Simulation summary

cubic InAl3As4 in #215 (-0.8% uniaxial strain parallel to [001]) was studied in PET-MAD-S 1.6 (machine-learned potential), where its volume per atom equals 24.1 Å3/atom.
Mo3IrPt2 in P4/mmm was studied in PBEsol, where its volume per atom equals 14.8 Å3/atom.
Within r²SCAN+rVV10, monoclinic Mg6Hf2ZrIn3 in #12 (4 GPa) is found to have a volume per atom of 19.9 Å3/atom.
Within WC, cubic Pt7Ag in #225 is found to have a volume per atom of 15.2 Å3/atom.
Within r²SCAN+D3(BJ), rhombohedral Ge2BiSbSe6 in #146 is found to have a volume per atom of 27.3 Å3/atom.
rhombohedral SnSi7 in #146 (+1.5% (0001) biaxial strain) was studied in PBEsol, where its volume per atom equals 19.7 Å3/atom.
half-Heusler HfIrSb in F-43m was studied in LAK, where its volume per atom equals 21.3 Å3/atom.
Within PBEsol, trigonal Cu3O in #162 (6 GPa) is found to have a volume per atom of 10.2 Å3/atom.
Na3NbSe4 in I-43m was studied in PBEsol, where its volume per atom equals 24.8 Å3/atom.
Within PET-MAD-S 1.6+D3(BJ) (machine-learned potential), triclinic CdAlGaSe3Te in #1 (-1.5% (100) biaxial strain) is found to have a volume per atom of 26.7 Å3/atom.
VPd2Cu in P4/mmm was studied in PBEsol, where its volume per atom equals 13.3 Å3/atom.
cubic ScAu5 in #216 was studied in LDA, where its volume per atom equals 17.8 Å3/atom.